DFT results

the intermediate in aqueous HCl cleavage of the Ti-N bond of TiF<sub>3</sub>-NHTi(OH)<sub>3</sub>, a cluster model of an oxidised Ti nitride surface (3 further explicit waters, etchant at 1 mol/L, its parts already together, a path on which the metal first binds the new group; at this point: with the bond whole and a new group other than water on the metal) was studied in B3LYP-D4/C-PCM, where its Ti–N distance to the leaving group equals 2.172 Å.
the transition state of the gas-phase abstraction Cu(hfac)(vtms) + CH3 → Cu(Si(CH2)(CH3)2(CHCH2))(hfac) + CH4 (doublet path; hfac: hexafluoroacetylacetonate, vtms: vinyltrimethylsilane, SiC5H12) was studied in ωB97X-D3(BJ), where its unsigned imaginary frequency ν<sub>i</sub> equals 1888 cm^-1, its total Hirshfeld charge of the reactant 1 fragment equals 0.00 e and its N<sub>α</sub> − N<sub>β</sub> on the first reactant fragment equals 0.50.
Within HSE06 on r2SCAN geometries, O on C's site at the 30° Shockley partial in C (carbon) [Fd-3m, No. 227] (Burgers vector 1/6⟨112⟩, line along ⟨110⟩, glide plane (111), core structure: glide set, with its core atoms paired along the line, one defect per 10.1 Å of line) (remark: not checked against measurements) is found to have a thermodynamically stable defect charge state at the core, midgap Fermi level of 0.00 e, a most stable charge state in the bulk with the Fermi level at mid-gap of 0.00 e, an ε(+1/0) − E<sub>VBM</sub>,bulk at the core of 1.76 eV, an ε(0/-1) − E<sub>VBM</sub>,bulk at the core of 3.55 eV, an ε(-1/-2) − E<sub>VBM</sub>,bulk at the core of 4.96 eV and a bulk defect level (+2/+1) above E<sub>v</sub> of 0.30 eV.
Within r2SCAN-D4//ωB97X-D3(BJ), the gas-phase ligand exchange Ir(acac)(cod) + Al(CH3)2Cl → Ir(cod)Cl + Al(acac)(CH3)2 (acac: acetylacetonate, cod: 1,5-cyclooctadiene) (remark: not checked against measurements) is found to have a ΔH of reaction at 298 K of -27.1 kJ mol⁻¹.
antipolar o-Hf<sub>0.5</sub>Zr<sub>0.5</sub>O<sub>2</sub> (Pbca) (+1% biaxial strain relative to the polar phase's (101) plane, lowest-energy orientation for this phase, one Hf<sub>16</sub>Zr<sub>16</sub>O<sub>64</sub> SQS cell) was studied in r2SCAN+rVV10, where its cell volume divided by the number of cation sites equals 33.70 Å^3 and its in-plane film stress, averaged over the two in-plane directions (tensile > 0) equals 4.5 GPa.
Sr on Hf's site next to interstitial Cu in monoclinic HfO2 [P21/c] (charge 0, spin 1/2, about C1 symmetry, nucleus: Cu with 4 O at 1.90 to 1.93 Å and 2 Hf at 2.55 Å, part of the defect and with the most spin) was studied in PBEsol on HSE06 geometries (remark: transition-metal guests' couplings missed their lab check; the orbital term is left out, and may be large), where its ⁶³Cu anisotropic hyperfine constant b (A∥ = a + 2b) equals -201 MHz.
an O vacancy with added Cl near the interface of amorphous La2O3 on amorphous SiO2 (0.5 Å into the amorphous La2O3 from interface 1) was studied in HISS (remark: one site in one model; shallow levels aren't counted; includes a wider rearrangement of the stack; its depth differs with its charge), where its energetically favored charge state with the Fermi level at the top of the valence band of amorphous La<sub>2</sub>O<sub>3</sub> equals 1 e and its stable charge state at the CBM of amorphous La<sub>2</sub>O<sub>3</sub> equals -1 e.
An N atom (bonded to 2 C and W, and to Ta of the surface; one of 2 alike) of intact adsorbed W(NtBu)2(NMe2)2 on uncovered, distorted (100) face of TaN in its cubic phase (surface coverage 0.65 nm⁻²) was studied in PBEsol ΔSCF on r2SCAN+rVV10 geometries (remark: not checked against measurements; the thin slab distorts; the surface is metastable, as it has a lower form; the slab is probably too thin, so it may be 0.4 eV off; at best metastable, as a reacted form is lower; a bond of the surface opens), where its core-level N 1s binding-energy shift (relative to N bonded to 2 C and W in gaseous W(NtBu)2(NMe2)2, after adding the adsorbate-free surface's work function) equals -0.88 eV.
Bi on Ge's site next to interstitial H in diamond-cubic Ge [Fd-3m] (at the measured lattice, charge 0, atom: Bi with 4 Ge at 2.69 to 3.02 Å, part of the defect) was studied in r2SCAN meta-GGA, where its ground-state q<sub>Bader</sub>(Bi) equals 0.12 e.
Within HSE06 on r2SCAN+rVV10 geometries, a free-standing (001) film of 6 cation layers cut from tetragonal (P42/nmc) ZrO2 (indexed on a 3.6 × 3.6 × 5.2 Å cell, with 1 NH3 taken up on each face per 26 Å² cell) (remark: not checked against measurements; the film left that phase as it relaxed, and what it became depends on the search; sensitive to the arrangement of H) is found to have an unsigned vacuum potential jump ΔV<sub>vac</sub> between opposite faces of 0.00 eV.
The band of the rock of CH2 bonded to C and Si (mixed with the rock of CH3 bonded to C; rock of CH2 bonded to two C; one mode per cell) at the reacting site before the step O-H* + O-Si(nPr)Cl2* → (O)2Si(nPr)Cl* + HCl (earlier: Si(nPr)Cl3 binds at O-H and loses Cl as HCl) on a-SiO<sub>2</sub> terminated by OH at an areal density of 4.1 nm⁻² (1.5 nm² surface cell) was studied in r2SCAN+rVV10 (remark: one small patch, and a learned potential made the glass), where its portion of the band attributable to the stated motion equals 32 %.
the pre-reaction complex of the gas-phase protolysis RhF<sub>6</sub> + PH<sub>3</sub> → Rh(PH<sub>2</sub>)F<sub>5</sub> + HF (spin-3/2 state) was studied in r2SCAN-D4//ωB97X-D3(BJ) (remark: not checked against measurements), where its ΔH(298 K) relative to separated reactants equals -79.7 kJ mol⁻¹.